the reaction CH2CO* → CH2C* + O* on Mo(110) was studied in harmonic transition-state theory on r2SCAN+rVV10//rev-vdW-DF2 (remark: the same calculation in rev-vdW-DF2 missed its lab check on barriers), where its log10 of the forward rate coefficient in s⁻¹ at 200 °C equals 8.9, its log10 of the forward rate coefficient in s⁻¹ at 300 °C equals 9.7, its log10 of the forward rate coefficient in s⁻¹ at 400 °C equals 10.2, its log10 kb (s⁻¹ per site, unit coverages) at 300 °C equals -6.2 and its log₁₀ of the surface reaction probability per collision from the gas phase at 300 °C equals 0.0.
Within harmonic transition-state theory on r2SCAN+rVV10//rev-vdW-DF2, the RhCl₃* + H* → RhCl₂* + HCl* step on the (110) surface of RhAl with mixed Al/Rh termination (remark: the same calculation in rev-vdW-DF2 missed its lab check on barriers; only an estimate, as no saddle converged) is found to have a log10 k_fwd (s⁻¹ per site, unit coverages) at 200 °C of 2.8, a log10 k_fwd (s⁻¹ per site, unit coverages) at 300 °C of 4.6, a log10 k_fwd (s⁻¹ per site, unit coverages) at 400 °C of 5.9 and a log10 kb (s⁻¹ per site, unit coverages) at 300 °C of 11.0.
Within harmonic transition-state theory on RPBE//rev-vdW-DF2, Al(CH₃)(ads) → Al(ads) + CH₃(ads) on W(110) (remark: no saddle, as the path falls straight to the products) is found to have a log10 of the forward rate coefficient in s⁻¹ at 200 °C of 0.3, a log10 of the forward rate coefficient in s⁻¹ at 300 °C of 2.2, a log10 of the forward rate coefficient in s⁻¹ at 400 °C of 3.5 and a log10 kb (s⁻¹ per site, unit coverages) at 300 °C of 6.7.
Within harmonic transition-state theory on rev-vdW-DF2, cyclo[C(CHC)CCHCHCH]* → cyclo[C(CHC)CCCHCH]* + H* on the Al-terminated (100) surface of RuAl (remark: this method missed its lab check on barriers) is found to have a log10 of the forward rate coefficient in s⁻¹ at 200 °C of -0.8, a log10 of the forward rate coefficient in s⁻¹ at 300 °C of 1.8, a log10 of the forward rate coefficient in s⁻¹ at 400 °C of 3.6 and a log10 kb (s⁻¹ per site, unit coverages) at 300 °C of 3.5.
the reaction Ni(CH2CHCH2)(Cp)* + H* → Ni(CH2CHCH2)* + CpH* on Ni(111) was studied in harmonic transition-state theory on RPBE//rev-vdW-DF2 (remark: the path may rise further; a lower path, on which other bonds change too, may exist; only an estimate, as no saddle converged), where its log10 k_fwd (s⁻¹ per site, unit coverages) at 200 °C equals 6.9, its log10 k_fwd (s⁻¹ per site, unit coverages) at 300 °C equals 7.8, its log10 k_fwd (s⁻¹ per site, unit coverages) at 400 °C equals 8.4 and its log10 kb (s⁻¹ per site, unit coverages) at 300 °C equals 2.0.
Within harmonic transition-state theory on RPBE//rev-vdW-DF2, SiI₂CH₃(ads) → SiICH₃(ads) + I(ads) on Si-terminated PtSi(011) (axes b < a < c) (remark: no saddle, as the path falls straight to the products) is found to have a log10 of the forward rate coefficient in s⁻¹ at 200 °C of 7.1, a log10 of the forward rate coefficient in s⁻¹ at 300 °C of 8.0, a log10 of the forward rate coefficient in s⁻¹ at 400 °C of 8.7 and a log10 kb (s⁻¹ per site, unit coverages) at 300 °C of 5.8.
the reaction Ru(C2H5)(Cp)* → Ru(C2H5)* + (Cp)* on Ru(10-15) was studied in harmonic transition-state theory on r2SCAN+rVV10//rev-vdW-DF2 (remark: the same calculation in rev-vdW-DF2 missed its lab check on barriers), where its log10 of the forward rate coefficient in s⁻¹ at 200 °C equals 11.2, its log10 of the forward rate coefficient in s⁻¹ at 300 °C equals 11.5, its log10 of the forward rate coefficient in s⁻¹ at 400 °C equals 11.8 and its log10 kb (s⁻¹ per site, unit coverages) at 300 °C equals 6.8.
Ta(HBr)(NH)Br₃* decomposition to Ta(NH)Br₃* and HBr* over the N-terminated (10-11) facet of epsilon-TaN was studied in harmonic transition-state theory on optB88-vdW//rev-vdW-DF2 (remark: the same calculation in rev-vdW-DF2 missed its lab check on barriers), where its log10 of the forward rate coefficient in s⁻¹ at 200 °C equals 11.3, its log10 of the forward rate coefficient in s⁻¹ at 300 °C equals 11.5, its log10 of the forward rate coefficient in s⁻¹ at 400 °C equals 11.6 and its log10 kb (s⁻¹ per site, unit coverages) at 300 °C equals 3.6.